Simulation summary

formula	space group	system	method	remark	result
InScS3	Cmc2_1	-	r²SCAN	-	bulk modulus 29 GPa
AlHo2Si2	Immm	(121) slab	r²SCAN	on (121), next to Al, Ho and Si	energy of N2's fragments side by side in r2SCAN -2.56 eV
Zr4GaC2	Cmcm	-	GGA-PBEsol	-	net magnetic moment 0.0 μB per atom
V2In2O7	C2/m	-	HSE	-	calculated least direct gap 2.52 eV; density 5.05 g/cm³; energy above competing phases 17 meV/atom
Ga2SrAs2	P6_3/mmc	temperature: 300, doping: 20	r²SCAN	-	complexity factor with 10²⁰ electrons per cm³ at 300 K 6.3; ratio of the best axis's peak power factor with electrons at 300 K to the worst axis's at that doping 22.5; complexity factor with 10²⁰ holes per cm³ at 300 K 1.0; ratio of the best axis's peak power factor with holes at 300 K to the worst axis's at that doping 5.9
Ni8Pb7GeI8O48	P1	-	HSE	-	density 6.39 g/cm³; energy above competing phases 65 meV/atom
SmGeO	R-3m	-	r²SCAN	4f moments left out	net magnetic moment 0.0 μB per atom
Cr2V2C3	Cmcm	(131) slab	r²SCAN	-	surface energy 2.2 J/m²
Bi2Pd2Ba	P2_1/m	-	HSE06 with spin-orbit coupling	-	calculated band gap 0.0 eV
TiMnSm2O6	P2_1/c	-	r2SCAN+U	-	shear modulus 77 GPa; Young's modulus 201 GPa
Cd8Be7CaGe16P32	I-4	spin-restricted	r2SCANh	-	formation energy -0.2 eV per atom
Ti32CuO4N12	R-3m	spin-restricted	r²SCAN	-	volume 13 Å³ per atom